Formula, Case, Method, Remark, Result
"gallium zinc oxide (amorphous, 2 Ga per 1 Zn)", "Ga atom (bonded to 4 O; 3.60 Å from the defect) at interstitial H (charge +1; as a hydroxyl; nearest metals Ga at 2.3 Å, Zn at 2.6 Å, Zn at 2.6 Å, Ga at 3.1 Å and Zn at 3.1 Å)", LAK on r2SCAN geometries, such values missed their lab check; a learned potential made the glass, ⁷¹Ga quadrupole coupling C_Q (eQV_zz/h) 21.9 MHz
amorphous In-Ga-Zn oxide (In:Ga:Zn = 2:1:2), "Ga atom (bonded to 4 O; 2.93 Å from the defect) at an O vacancy holding two H (charge +2; as one H on metal and a hydroxyl; the missing O was bonded to 1 In, 1 Ga and 1 Zn; nearest metals Ga at 1.7 Å, In at 2.3 Å, Zn at 2.4 Å, In at 3.3 Å and Zn at 3.4 Å)", LAK on r2SCAN geometries, "such values missed their lab check; a learned potential made the glass; the sign means little, as η is near 1", ⁷¹Ga quadrupole coupling C_Q (eQV_zz/h) 12.2 MHz
"gallium zinc oxide (amorphous, 1 Ga per 1 Zn)", "Ga atom (bonded to 4 O at 1.82 to 1.88 Å) (the lower in coupling of 2 such), defect-free, melt-quenched sample 7", r2SCAN with semicore states, such values missed their lab check; a learned potential made the glass, ⁷¹Ga quadrupole coupling C_Q (eQV_zz/h) -15.4 MHz
amorphous-phase Ga2O3, "Ga atom (neighbours O at 1.90, 1.92, 1.95 and 2.07 Å; H at 1.60 Å; nearest metal Ga at 2.95 Å; 1.6 Å from the defect) at interstitial H (charge -1; as H on metal; nearest metals Ga at 1.6 Å, Ga at 2.3 Å, Ga at 3.0 Å, Ga at 3.1 Å and Ga at 3.2 Å)", HSE06 on r2SCAN geometries, such values missed their lab check; a learned potential made the glass; usually not the lowest form at this charge, ⁷¹Ga quadrupole coupling C_Q (eQV_zz/h) -20.0 MHz; ηQ 0.65
"indium gallium oxide (amorphous, 1 In per 5 Ga)", "Ga atom (bonded to 4 O; 3.10 Å from the defect) at an O vacancy (charge +2; the missing O was bonded to 2 In and 2 Ga; nearest metals Ga at 1.7 Å, Ga at 2.2 Å, In at 2.5 Å, In at 2.9 Å and Ga at 3.1 Å)", LAK on r2SCAN geometries, "such values missed their lab check; a learned potential made the glass; includes a lasting rearrangement of the glass; the sign means little, as η is near 1", ⁷¹Ga quadrupole coupling C_Q (eQV_zz/h) -32.7 MHz
"indium gallium oxide (amorphous, 2 In per 1 Ga)", "Ga atom (bonded to 4 O at 1.77 to 1.89 Å), defect-free, melt-quenched sample 4", LAK on r2SCAN geometries, such values missed their lab check; a learned potential made the glass, ⁷¹Ga quadrupole coupling C_Q (eQV_zz/h) 23.9 MHz
amorphous In-Ga-Zn oxide (In:Ga:Zn = 3:1:1), "Ga atom (bonded to 4 O; 3.79 Å from the defect) at an O vacancy with one H 2.9 Å away (charge -1; as H on metal; the missing O was bonded to 2 In, 1 Ga and 1 Zn; the metals nearest to the vacant site are Ga at 1.4 Å, In at 2.0 Å, In at 2.2 Å, Zn at 2.4 Å and Ga at 3.2 Å)", DFT (r2SCAN), "such values missed their lab check; a learned potential made the glass; the structure isn't a minimum in HSE06; it may ionize in a larger cell; metals trap two of the electrons, and in HSE06 such forms are almost never as stable as charge +1", ⁷¹Ga quadrupole coupling C_Q (eQV_zz/h) -11.8 MHz; ηQ 0.48
amorphous In-Ga-Zn oxide (In:Ga:Zn = 1:3:2), "Ga atom (with a share of the trapped electrons; neighbours O at 1.89, 1.89 and 1.94 Å; nearest metal Ga at 2.39 Å; 2.52 Å from the defect) at an O vacancy (charge 0; the missing O was bonded to 3 Ga; nearest metals Ga at 1.6 Å, Ga at 2.5 Å, Zn at 2.6 Å, Ga at 2.6 Å and Ga at 3.3 Å)", HSE06 on r2SCAN geometries, such values missed their lab check; a learned potential made the glass, ⁷¹Ga quadrupole coupling C_Q (eQV_zz/h) -25.4 MHz; ηQ 0.38
amorphous In-Ga-Zn oxide (In:Ga:Zn = 1:1:4), "Ga atom (bonded to 4 O; 3.94 Å from the defect) at interstitial H (charge -1; as a hydroxyl; nearest metals Zn at 2.5 Å, In at 2.6 Å, Zn at 2.9 Å, In at 2.9 Å and Zn at 3.4 Å)", DFT (r2SCAN), "such values missed their lab check; a learned potential made the glass; metals trap two of the electrons, and in HSE06 such forms are almost never as stable as charge +1; includes a lasting rearrangement of the glass", ⁷¹Ga quadrupole coupling C_Q (eQV_zz/h) -12.8 MHz; ηQ 0.51
amorphous In-Ga-Zn oxide (In:Ga:Zn = 2:3:1), "Ga atom (bonded to 4 O at 1.84 to 1.90 Å), defect-free, quenched sample 4", r2SCAN with semicore states, such values missed their lab check; a learned potential made the glass, ⁷¹Ga quadrupole coupling C_Q (eQV_zz/h) 14.0 MHz
amorphous oxide with a metal composition of In:Ga:Zn = 1:2:1, "Ga atom (bonded to 4 O; 3.17 Å from the defect) at an O vacancy with two H 2.2 and 4.7 Å away (charge +2; as one H on metal and a hydroxyl; the missing O was bonded to 2 In, 1 Ga and 1 Zn; the metals nearest to the vacant site are Zn at 2.0 Å, Ga at 2.1 Å, In at 2.5 Å, In at 2.9 Å and Ga at 3.2 Å)", LAK on r2SCAN geometries, such values missed their lab check; a learned potential made the glass, ⁷¹Ga quadrupole coupling C_Q (eQV_zz/h) -21.3 MHz
"indium gallium oxide (amorphous, 1 In per 1 Ga)", "Ga atom (bonded to 5 O; 3.51 Å from the defect) at an O vacancy with one H 3.3 Å away (charge -1; as H on metal; the missing O was bonded to 1 In and 2 Ga; the metals nearest to the vacant site are In at 1.5 Å, Ga at 1.7 Å, Ga at 2.7 Å, Ga at 3.5 Å and In at 3.7 Å)", LAK on r2SCAN geometries, "such values missed their lab check; a learned potential made the glass; metals trap two of the electrons, and in HSE06 such forms are almost never as stable as charge +1; the sign means little, as η is near 1", ⁷¹Ga quadrupole coupling C_Q (eQV_zz/h) -13.2 MHz
"gallium zinc oxide (amorphous, 5 Ga per 1 Zn)", "Ga atom (bonded to 5 O; to 6 O without the defect; 3.96 Å from the defect) at an O vacancy (charge 0; the missing O was bonded to 2 Ga and 1 Zn; nearest metals Zn at 1.6 Å, Ga at 1.7 Å, Ga at 1.7 Å, Ga at 3.2 Å and Ga at 3.7 Å)", LAK on r2SCAN geometries, such values missed their lab check; a learned potential made the glass, ⁷¹Ga quadrupole coupling C_Q (eQV_zz/h) -20.4 MHz
amorphous In-Ga oxide (In:Ga = 1:2), "Ga atom (bonded to 5 O; 2.87 Å from the defect) at an O vacancy holding one H (charge +1; as H on metal; the missing O was bonded to 3 Ga; nearest metals Ga at 1.9 Å, Ga at 2.3 Å, Ga at 2.7 Å, Ga at 2.9 Å and Ga at 2.9 Å)", LAK on r2SCAN geometries, such values missed their lab check; a learned potential made the glass, ⁷¹Ga quadrupole coupling C_Q (eQV_zz/h) -10.1 MHz
amorphous Ga-Zn oxide (Ga:Zn = 1:2), "Ga atom (bonded to 4 O at 1.83 to 1.88 Å), defect-free, quenched sample 3", r2SCAN with semicore states, such values missed their lab check; a learned potential made the glass, ⁷¹Ga quadrupole coupling C_Q (eQV_zz/h) 19.1 MHz
amorphous In-Ga-Zn oxide (In:Ga:Zn = 1:3:6), "Ga atom (bonded to 4 O; 2.44 Å from the defect) at interstitial H (charge -1; as H on metal; nearest metals Zn at 1.7 Å, Ga at 1.9 Å, Zn at 2.1 Å, Ga at 2.4 Å and Zn at 2.9 Å)", DFT (r2SCAN), such values missed their lab check; a learned potential made the glass; usually not the lowest form at this charge, ⁷¹Ga quadrupole coupling C_Q (eQV_zz/h) 14.7 MHz; ηQ 0.61